## bare W(110) surface relative to amorphous TiO2 with 4.1 OH nm⁻², initial uptake of tetrakis(dimethylamido)hafnium after the inhibitor acetylacetone (enol) (100 Pa; a layer with a one-molecule gap in each cell wherever it stays), precursor at 10 Pa
transition-state theory on optB88-vdW//r2SCAN+rVV10 (no better than guessing on published processes) results
remark: r2SCAN+rVV10 missed its lab check on sticking probabilities; first steps on ideal surfaces, not a film's selectivity; one patch of a glass that a learned potential made; this approach missed its lab check on selectivity; uptake on W(110) is rough
orders of magnitude by which uptake on W(110) is faster than on TiO2 at 150 °C: -3.6